Calculated properties

| compound | space group | case | method | remark | result |
|---|---|---|---|---|---|
| bare (0001) face of ruthenium | - | reaction Ta(NMe2)5 → Ta(NMe2)4* + NMe2* (Ta(NMe2)5 = pentakis(dimethylamido)tantalum) at a full inhibitor layer of (dimethylamino)trimethylsilane (bound by SiMe3(NMe2) → SiC5H14N* + ½ H2; 1.9 per nm²), less one molecule per cell,, 1.57 nm² periodic slab, gas held at 10 Pa | transition-state theory on rev-vdW-DF2//r²SCAN+rVV10 | not checked against measurements; an unconfirmed saddle; with estimated vibrations | log10 of the first-order rate constant for reaction of the adsorbed species, in s⁻¹, at 250 °C 0.6 |
| SiBr4* dissociation to SiBr3* + Br* over Si-terminated TiSi(210) (lattice constants b < c < a) | - | - | rev-vdW-DF2 | the saddle is mainly another motion than the bond's breaking | TS Si···Br distance (bond cleavage) 2.31 Å; rigid-slab imaginary frequency at the first-order saddle point, given as a positive number 27 cm-1; net charge on the adsorbate at the saddle point (Bader partitioning) -0.18 e; change in forward activation energy on including zero-point energy -0.01 eV |
| low-density amorphous InGaZnO4 (mass density 4.75 g/cm³) containing an H_i defect | - | averaged over the O sites of 2 In + 1 Ga type | r2SCAN | a learned potential made the glass; not checked against measurements | E − ⟨E⟩ over O sites at q = +1 -0.02 eV |
| the gas-phase reaction W(O)Me4 → W(O)Me3 + Me | - | - | PBE0-D3(BJ) | - | bond strength as the dissociation enthalpy at T = 298 K 183.6 kJ mol⁻¹; entropy of reaction at 298 K and 1 bar 184 J/(mol K) |
| diamond-cubic Ge | Fd-3m | Si on Ge's site next to interstitial H, at the measured lattice, charge -1, atom: Ge with 1 Si at 2.39 Å and 3 Ge at 2.44 to 2.45 Å, 2.4 Å from the defect | PBEsol ΔSCF on r²SCAN geometries | such values missed their lab check; one k-point can split like atoms by about 0.3 eV | Ge 2p core-level binding energy shift from the defect-free crystal -0.35 eV |
| wurtzite Al0.67Sc0.33N with La on 8.33% of the cation sites | - | (0001) film at 0% biaxial strain, one quasi-random Al28Sc16La4N48 cell, uniform polarization reversal through the layered hexagonal structure | HSE06 on r²SCAN+rVV10 geometries | - | theoretical bandgap energy (at the transition state) 2.18 eV |
| 8-formula-unit CaTiO3 perovskite supercell with 1 Si substituted for Ti | - | P-1, stress-free, axes apc ≤ bpc ≤ cpc | r²SCAN+rVV10 | this method missed its lab check | soft-mode frequency ωs in the a direction 86 cm-1; b-axis soft-mode frequency 86 cm-1; wavenumber of the soft transverse optical phonon polarised along c 77 cm-1; fractional soft-mode contribution to ε_ion along a 0.25; fraction of the b-axis ionic permittivity due to the soft mode 0.22; relative contribution of the soft mode to the lattice dielectric constant along c 0.61 |
| pristine Ru(0001) against a methylated amorphous SiO2 model of SiOCH bearing 2.8 Si-CH3 and 1.4 OH groups per nm² | - | initial uptake of RuO4 after the inhibitor benzotriazole (100 Pa; a layer with a one-molecule gap in each cell wherever it stays), precursor gas at 10 Pa | transition-state theory on optB88-vdW//r²SCAN+rVV10 (no better than guessing on published processes) | r2SCAN+rVV10 missed its lab check on sticking probabilities; first steps on ideal surfaces, not a film's selectivity; one patch of a glass that a learned potential made; the slab may have a lower form; this approach missed its lab check on selectivity; uptake on Ru(0001) may be too high; uptake on SiOCH may be too low | log10(R_Ru(0001)/R_SiOCH) for uptake at 150 °C 12.0; log10(R_Ru(0001)/R_SiOCH) for uptake at 250 °C 10.5; log10(R_Ru(0001)/R_SiOCH) for uptake at 350 °C 9.5 |
| reaction Si(CH3)3(N(C(CH3)(NCH3))(CH3))* → Si(CH3)2(N(C(CH3)(NCH3))(CH3))* + CH3* on Cu(111) | - | - | rev-vdW-DF2 | not checked against measurements | reaction energy at infinite separation of the adsorbed species 0.25 eV |
| unsupported (110) nanosheet comprising 8 cationic layers of orthorhombic Pca21-ZrO2 | - | polar axis: c, adsorbed H2O: 4 per face, cell area: 37 Å² | one-shot HSE06 on r²SCAN+rVV10 orbitals and geometries | this method missed its lab check; some molecules are loosely bound and turn easily; sensitive to the arrangement of H; the k-mesh can miss a band edge | E_vac − E_VBM(bulk) averaged over both surfaces 7.55 eV |
| amorphous HfO2 with 6.7 OH/nm² | - | reaction C2H5O* + H2O → EtOH + OH* at a full inhibitor layer of ethanol (bound by EtOH + OH* → C2H5O* + H2O; 5.9 per nm²), surface cell area 1.19 nm² | r²SCAN+rVV10 | one patch of a glass that a learned potential made; the reference surface relaxed to a lower form | net Bader charge of the reacting Hf atom at the TS 2.75 e; net Bader charge of the reacting H atom at the TS 0.62 e |
| zinc-blende InP | F-43m | In vacancy complexed with interstitial H, charge -2, C3v symmetry, local vibrational mode: the 3rd highest of 3, mostly of atoms other than the defect's H, in a phonon gap | r2SCAN | its lab check passed, but had no case like this | mode frequency (harmonic) 211 cm-1; harmonic wavenumber for a supercell of 64 lattice sites with single-k-point sampling 201 cm-1; harmonic frequency with the defect's H replaced by D 209 cm-1 |